Computed values

the reaction N2* → 2 N* on Pt(111)
functional: RPBE//rev-vdW-DF2
transition-state level on the energy profile, with the gas-phase reactant as zero: 3.64 eV

gas-phase dissociative ionization e⁻ + WCl4(OiPr)2 → WCl3(OiPr)2⁺ + Cl + 2 e⁻
functional: PBE0-D3(BJ)//ωB97X-D3(BJ)
remark: not checked against measurements
thermochemical threshold at 0 K: 9.71 eV

CH3N(CH)CH2 adspecies on the Al termination of NiAl(100)
functional: rev-vdW-DF2
net atoms-in-molecules (AIM) charge of the adsorbate: -2.18 e
work function shift on adsorption at 1 adsorbate per 1.0 nm²: -0.45 eV
top harmonic vibrational frequency of the adsorbed species: 3012 cm-1

reaction Ru(C6H6)(chd)* → Ru(C6H6)* + chd* on Al-terminated RuAl(100) precovered with 16.1 H per nm², 1.61 nm² cell, chd: 1,3-cyclohexadiene
functional: r2SCAN+rVV10//rev-vdW-DF2
remark: the same calculation in rev-vdW-DF2 missed its lab check on clean surfaces' barriers; only an estimate, as no saddle converged
Ea from the adsorbed reactant: 3.53 eV
transition-state level on the energy profile, with the gas-phase reactant as zero: 1.55 eV

amorphous In-Ga-O with In:Ga = 2:1, In atom (bonded to 7 O; 3.54 Å from the defect) at interstitial H (charge -1; as H on metal; nearest metals In at 2.0 Å, In at 2.0 Å, Ga at 3.0 Å, Ga at 3.2 Å and In at 3.5 Å)
functional: r2SCAN meta-GGA
remark: such values missed their lab check, which had only other elements; a learned potential made the glass; usually not the lowest form at this charge; includes a lasting rearrangement of the glass
¹¹⁵In quadrupolar coupling constant C_Q: 145 MHz
quadrupole asymmetry parameter η: 0.61

extra Ag atom in FSG dielectric (SiOF) (7% F), charge state +1, averaged over cells
functional: r2SCAN meta-GGA
remark: the glass is a bond-switching model
Bader charge of Ag at the transition state of migration: 0.78 e
M_tot at the migration TS: 0.0 μ_B
minimum Ag–neighbour separation at the saddle point of the migration path: 2.34 angstrom
strain energy of the amorphous host at the migration saddle point: 0.39 eV

F/Si(100) at a coverage of 13.5 atoms/nm² (starting from the clean p(2×2) buckled-dimer surface), one impact of a neutral 25 eV Kr atom, θi = 0°, aimed at a spot 0.1 Å from the highest-lying Si atom, trajectory line 1.30 Å from F lying 0.8 Å above the top and 1.50 Å from F lying 0.6 Å above the top, T = 0 K, depth counted down from the host's highest atom, negative above it
functional: r2SCAN molecular dynamics
remark: one trajectory, not a mean
slab KE at t = 88 fs: 9.92 eV
slab KE at t = 130.3 fs: 9.70 eV
slab KE at t = 171.8 fs: 7.30 eV
slab KE at t = 212.2 fs: 6.50 eV
slab KE at t = 253.8 fs: 6.79 eV
slab KE at t = 295.8 fs: 5.96 eV

corundum (Al2O3), substitutional vanadium on the Al site, charge +1, spin 1/2, about C1 symmetry, nucleus: Al with 6 O at 1.83 to 2.00 Å, 2.83 Å from the atom with the most spin
functional: r2SCAN on HSE06 geometries
local spin population from Voronoi analysis: 0.003 electrons

PF3 adsorbed on the P-precovered (7.9 nm⁻²), Al/Rh-terminated RhAl(110) surface, A = 1.01 nm²
functional: optB88-vdW//rev-vdW-DF2
remark: the same calculation in rev-vdW-DF2 missed its lab check on clean surfaces; the layer has a lower arrangement that the search missed; the search may have missed a lower arrangement of the layer
energy of adsorption (negative = exothermic): -0.48 eV

near-interface Ga vacancy, Al2SiO5 on (0001) GaN, 3.5 Å deep in GaN from interface 1, the Ga-polar (0001) face of GaN in contact with Al2SiO5, 4-fold N coordinated
functional: HSE06 hybrid DFT
remark: one site in one model; a metastable level; includes a wider rearrangement of the stack; this method missed its lab check; includes rebonding
ε_vert(+1→0) − E_VBM(GaN): 3.30 eV
relaxation energy after the vertical transition from charge +1 to 0: 0.99 eV
ε_vert(0→+1) − E_VBM(GaN): 0.18 eV
relaxation energy after the vertical transition from charge 0 to +1: 2.13 eV
mass-weighted atomic displacement on charge capture or emission, ΔQ (+1/0): 23.0 amu^½ Å

amorphous phase of In-Ga-Zn-O with 3:1:2 cation stoichiometry, O atom (neighbours Zn at 2.05 Å (which has 4 O), In at 2.08 Å (5 O), In at 2.13 Å (5 O), Zn at 2.21 Å (4 O); 2.48 Å from the defect) at an O vacancy (charge +2; the missing O was bonded to 2 In and 1 Zn; nearest metals Zn at 2.2 Å, In at 2.3 Å, In at 2.4 Å, Zn at 2.7 Å and In at 3.0 Å)
functional: r2SCAN with half a core hole
remark: such values missed their lab check; a learned potential made the glass; includes a lasting rearrangement of the glass
O K-edge NEXAFS onset shift referenced to the same atom without the defect: -0.17 eV
centre-of-gravity shift of the O K-edge absorption spectrum with respect to the same atom in the defect-free cell: -0.14 eV

amorphous In-Ga-O with In:Ga = 1:2, Ga atom (with a share of the trapped electrons; neighbours O at 1.87, 1.99 and 2.07 Å; nearest metal In at 2.62 Å; 1.78 Å from the defect) at an O vacancy holding one H (charge -1; as H on metal; the missing O was bonded to 2 In and 1 Ga; nearest metals In at 1.6 Å, Ga at 1.8 Å, In at 2.5 Å, Ga at 3.1 Å and Ga at 3.3 Å)
functional: HSE06 ΔSCF on r2SCAN geometries
remark: not checked against measurements; a learned potential made the glass; metals trap two of the electrons, and in HSE06 such forms are almost never as stable as charge +1; without the cell's charged background, about 0.2 eV higher per unit of positive charge
core-electron binding energy shift ΔCEBE of Ga 2p from the Ga mean in the defect-free film: -0.34 eV